DFT results

Formula & Space group & measured & Method & Calculated electronic band gap [eV] \\
\hline
CaCs$_2$F$_4$ & I4/mmm, no. 139 & - & hybrid DFT (HSE06) & 8.19 \\
Ac$_2$BiLiI$_6$ & Cm, no. 8 & - & hybrid DFT (HSE06) & 1.12 \\
Li$_2$B$_4$O$_7$ & C2, no. 5 & Li2B4O7 (I41cd): optical gap 7.3 eV (absorption edge) & DD-r²SCANH & 11.55 \\
TaON & Pca2$_1$, no. 29 & TaON (P21/c): band gap 2.4 eV (powder, metal-loaded photocatalyst) & r²SCAN+rVV10 & 2.17 \\
VTlNa$_2$Se$_4$ & I-42m, no. 121 & - & hybrid DFT (HSE06) & 1.63 \\
CuKTe & P6$_3$/mmc, no. 194 & - & an optimally tuned hybrid with spin-orbit coupling & 2.26 \\
PbAgLa & P6$_3$mc, no. 186 & - & DFT-PBE & 0.00 \\
GeSb$_2$O$_6$ & P312, no. 149 & - & r²SCAN+rVV10 & 2.09 \\